| crystal | symmetry | case | functional | ionization potential [eV] |
|---|---|---|---|---|
| BaFeTeO6 | P312 | (11-20) surface, 10.2 Å film | GGA-PBEsol | 6.02 |
| Hf2TiO6 | P4_2/mnm, #136 | (001) facet, 9.4-Å-thick slab | HISS | 6.68 |